DFT results

ωB97X-D3(BJ) predicts that the gas-phase adduct of CuCl with SiH2Cl2 preceding oxidative addition to form CuH(SiHCl2)Cl (spin singlet) has a S_rel (298 K, 1 bar, separated reactants as zero) of -134.3 J/(mol K), a r_Cu–Cl (extra reactant–reactant bond) of 2.21 Å, a bond order (Mayer) of the additional Cu···Cl bonding interaction between the reactants of 0.50 and an overall charge on the first reactant's atoms by Hirshfeld (stockholder) partitioning of -0.16 e.
ωB97X-D3(BJ) gives the gas-phase MoF6 + Al(CH3)2Cl ligand-exchange product complex before dissociation into MoClF5 and Al(CH3)2F (spin singlet) a S_rel (298 K, 1 bar, separated reactants as zero) of -175.4 J/(mol K), a r_F–Al (extra reactant–reactant bond) of 1.83 Å, a bond order (Mayer) of the additional F···Al bonding interaction between the reactants of 0.52 and an overall charge on the first reactant's atoms by Hirshfeld (stockholder) partitioning of -0.07 e.
ωB97X-D3(BJ) gives the reactant complex of the gas-phase reaction Al(CH3CH(CH3)O)(CH3)2 + cyclo[CH2SiH2CH2SiH2] → Al(CH2SiH2CH2SiH2CH3)(CH3CH(CH3)O)(CH3) (singlet; second reactant: a molecular model of a carbosilane ring of two Si; surface modeled: a low-k organosilicate) a S_rel (298 K, 1 bar, separated reactants as zero) of -189.4 J/(mol K), a r_Al–H (extra reactant–reactant bond) of 1.98 Å, a bond order (Mayer) of the additional Al···H bonding interaction between the reactants of 0.18 and an overall charge on the first reactant's atoms by Hirshfeld (stockholder) partitioning of -0.10 e.
ωB97X-D3(BJ) gives the MoO2Cl2···C6H5OH reactant complex on the gas-phase reaction path to MoO(OC6H5)(OH)Cl2 (singlet; second reactant: a molecular model of a phenolic hydroxyl; surface modeled: an oxidised carbon mask, or a resist) a S_rel (298 K, 1 bar, separated reactants as zero) of -160.9 J/(mol K) and an overall charge on the first reactant's atoms by Hirshfeld (stockholder) partitioning of -0.11 e.
ωB97X-D3(BJ) predicts that the pre-reaction complex of the gas-phase protolysis RhF6 + N2H4 → Rh(NH2NH)F5 + HF (quartet state) has a S_rel (298 K, 1 bar, separated reactants as zero) of -125.1 J/(mol K), a r_F–H (extra reactant–reactant bond) of 1.57 Å, a bond order (Mayer) of the additional F···H bonding interaction between the reactants of 0.14, an overall charge on the first reactant's atoms by Hirshfeld (stockholder) partitioning of -0.61 e and an excess of spin-up over spin-down electrons on the first reactant's atoms of 2.00.
ωB97X-D3(BJ) predicts that the gas-phase adduct of Ru(CO)3 with CH3OH preceding oxidative addition to form RuH(CH3O)(CO)3 (spin singlet) has a S_rel (298 K, 1 bar, separated reactants as zero) of -157.9 J/(mol K) and an overall charge on the first reactant's atoms by Hirshfeld (stockholder) partitioning of -0.22 e.
ωB97X-D3(BJ) gives the initial complex formed between GaF3 and SiF2 in the gas phase en route to the insertion product Ga(SiF3)F2 (spin singlet) a S_rel (298 K, 1 bar, separated reactants as zero) of -157.3 J/(mol K), a r_Ga–F (extra reactant–reactant bond) of 1.90 Å, a bond order (Mayer) of the additional Ga···F bonding interaction between the reactants of 0.54 and an overall charge on the first reactant's atoms by Hirshfeld (stockholder) partitioning of 0.01 e.
ωB97X-D3(BJ) predicts that the reactant complex of the gas-phase reaction Mo(N(CH3)2)4 + HOSiH2OSiH2OH → Mo(OSiH2OSiH2OH)(N(CH3)2)3 + HN(CH3)2 (singlet; second reactant: a molecular model of a pair of neighbouring silanols; surface modeled: silica) has a S_rel (298 K, 1 bar, separated reactants as zero) of -198.4 J/(mol K) and an overall charge on the first reactant's atoms by Hirshfeld (stockholder) partitioning of 0.25 e.